We ran r²SCAN+rVV10 on RbMnSbTe3 (space group P21/m) and found that its energy separation to the next valence band of the same spin is 0.00 eV.